First-principles data

Compound & Space group & Method & Remark & Result \\
\hline
W₂RuAl & Cmmm, orthorhombic & LDA (VWN) & doubtful & mean Fermi velocity 3.735 10⁵ m/s \\
Ti₃WC₂As₂ & P3m1, trigonal & r2SCAN & - & formation energy -0.84 eV/atom \\